First-principles data

* GdGe2MnO7 [No. 67]: r2SCAN+U average volume per atom 11.5 Å^3/atom